| Crystal | Symmetry | Case | observed | Method | Result |
|---|---|---|---|---|---|
| cubic aluminum phosphide | - | - | a = 5.451 Å (sphalerite, 298 K), density = 2.4 g/cm³ (cubic, 300 K) | DFT-PBE | lattice parameter a 5.506 Å; density ρ 2.306 g/cm3; average nearest-neighbor distance 2.384 Å |
| monoclinic Al7InN4P4 | Cm | (010) biaxial strain, ε = +3% | - | DFT-PBE | lattice parameter a 11.92 Å; unit-cell parameter b 6.908 Å; unit cell dimension c 8.614 Å; density ρ 3.080 g/cm3; average nearest-neighbor distance 2.082 Å; minimum distance from P to its nearest neighbors 2.343 Å |